Calculated properties

Within r2SCAN with HSE06 band edges, V_S in BaCa2ZnS4 (space group Cmcm) (crystallographic site 4a located at 0, 0, 0) (remark: further charges may be stable; The perfect crystal gains by a distortion that a defect or a carrier set off in another calculation, so it is probably unstable at 0 K, and these numbers are for the undistorted form) is found to have a zero-phonon energy for hole capture at a centre of charge +1 of 2.18 eV, an E_rel (h⁺ capture at q = +1) of 0.63 eV, an average phonon energy for hole capture in charge state +1 of 27 meV, a lower bound on the HR factor for hole capture at charge +1 of 23.8, a classical hole capture barrier (q = +1) of 0.94 eV and a photoluminescence peak energy for radiative recombination of a valence-band hole with the defect in charge state +1 of 1.54 eV.

Ni_Co in CaFe2O4-type CaCo2O4 (Wyckoff position 4c at (0.06, 0.25, 0.39)) was studied in r2SCAN with HSE06 band edges, where its ZPL of the conduction-band-to-defect transition (initial charge state 0) equals 1.81 eV, its lattice relaxation energy for electron capture by the 0 charge state equals 0.15 eV, its peak photon energy emitted if electron capture by the 0 charge state is radiative equals 1.65 eV and its luminescence band width at room temperature for capture of an electron by the defect with charge 0 equals 0.21 eV.